DFT (r2SCAN) run on Ta4Nb3VW4Mo4 (Amm2) finished: V/N = 16.5 Å3/atom
MACE-MPA-0 (machine-learned potential) run on MnCoGe (P-62m), (10-10) surface, 10.5 Å film finished: surface energy σ = 1.73 J m⁻²
HSE12s run on AuCrTe2 (R-3m, no. 166), (11-20) surface, 9.9 Å film finished: calculated VBM–CBM gap = 0.00 eV
DFT-PBEsol run on Ba2GaNbO6 (P4/mmm, no. 123), N on the O site (next to 1 Ga and 1 Nb), 1 in 24 (remark: doubtful: the moment doesn't fit the electron count, so bands are partly filled on this k-mesh) finished: total spin magnetic moment of the cell = 0.778 Bohr magnetons, highest spin magnetic moment among all atomic sites = 0.225 Bohr magnetons
r²SCAN+D3(BJ) run on 6R-TaS2 (R3m), V substituting for Ta (site 2 of 2), 1 in 8 finished: density of states within about 0.4 eV of the Fermi energy = 0.363 states/eV per atom, degree of spin polarisation around E_F = -4.33 %, total spin magnetic moment of the cell = 2.298 Bohr magnetons, highest spin magnetic moment among all atomic sites = 1.635 Bohr magnetons
SOGGA run on MgInBr3 (Pnma), (010) surface, 7.8 Å film finished: ionization potential = 6.20 eV
hybrid DFT (HSE06) run on Sc4FeBi (C2/c, no. 15), (001) surface, 10.3 Å film (remark: doubtful: it includes the strain energy of another functional's geometry) finished: surface energy σ = 1.33 J m⁻²
DFT (r2SCAN) run on Hf5NbRh4 (P4/mmm, no. 123) finished: V/N = 17.7 Å3/atom
SevenNet-l3i5 (machine-learned potential) run on monazite-type CaSO4, neutral O-site vacancy (site 3 of 4), 24-atom cell, from the pure elements finished: E_f = 2.63 eV
DFT (r2SCAN) run on Nb6PtGe (Pm-3), neutral Ge vacancy, 32-atom cell finished: mean outward relaxation of the nearest neighbours around the defect = 0.083 Å, maximum displacement of a host atom from its unrelaxed position = 0.097 Å
PET-OMat-S (machine-learned potential) run on ordered ZrIn0.5Al0.5 (I-4m2, no. 119), Ti on the Zr site (site 1 of 2), 1 in 18 finished: substitutional energy = 0.27 eV
DFT-PBEsol run on Sc3CrS6 (R-3, no. 148) finished: C13 = 44.44 GPa, C33 = 118.6 GPa, C44 = 51.22 GPa, highest spin magnetic moment among all atomic sites = 2.596 Bohr magnetons, VRH Poisson's ratio = 0.230
DFT (r2SCAN) run on Y6PSe3S2 (C2/m, no. 12), neutral N interstitial defect, 36-atom cell finished: density of states within about 0.4 eV of the Fermi energy = 0.315 states/eV per atom
hybrid DFT (HSE06) run on ordered GaP0.125As0.875 (Fmm2, no. 42), neutral P antisite on the As site (site 1 of 3), 32-atom cell, from the pure elements (remark: doubtful: it includes the strain energy of another functional's geometry) finished: E_f = -0.04 eV
hybrid DFT (HSE06) run on Ra2TeH2, (101)-cut slab, about 8 Å thick (on the ordered crystal's own axes) finished: calculated VBM–CBM gap = 2.27 eV
DFT-PBEsol run on InNiO3 (Pnma, no. 62), (001) surface, 7.6 Å film (remark: doubtful) finished: E_vac − E_F = 5.92 eV
DFT (r2SCAN) run on Nb3SnS6 (P6_322, no. 182), neutral native Nb interstitial, 40-atom cell finished: density of states within about 0.4 eV of the Fermi energy = 0.297 states/eV per atom
rVV10 run on MgMoO4 (C2/c) finished: minimum optical phonon frequency ω_min at the Γ point (imaginary modes negative) = 97.70 cm⁻¹
hybrid DFT (HSE06) run on Pr2O2Te (I4/mmm, no. 139), (100) surface, 4.0 Å film finished: highest spin magnetic moment among all atomic sites = 1.902 Bohr magnetons
DFT (r2SCAN) run on hexagonal WSi2, Sc on the W site, 1 in 9 finished: substitutional energy = -0.33 eV
HISS run on Cu2ZnSnS4 (I-42m, no. 121), P on the Cu site, 1 in 8 finished: calculated maximum bandgap in the neighbourhood of the Fermi energy = 0.479 eV, calculated occupied-unoccupied gap = 0.479 eV
HSE12s run on RhPdNiAl (F-43m, no. 216), (110) surface, 4.2 Å film (remark: doubtful) finished: E_vac − E_F = 4.59 eV
DFT-PBEsol run on Au2Zn2Al (P2/c, no. 13), Ge on the Al site, 1 in 6 finished: substitutional energy = 0.91 eV
DFT (r2SCAN) run on Cs2TaBr3ClI2 (Fmm2, no. 42) finished: isotropic shear modulus μ (Hill approximation) = 5.96 GPa, polycrystalline Young's modulus (Hill) = 15.08 GPa, excess enthalpy over a mechanical mixture of I4/mmm Cs2TaCl4I2 and I4/mmm Cs2TaBr4I2 = 0.333 meV atom⁻¹, VRH Poisson's ratio = 0.265, polycrystalline longitudinal elastic wave velocity v_l = 1.989 km/s, isotropic aggregate V_S = 1.124 km/s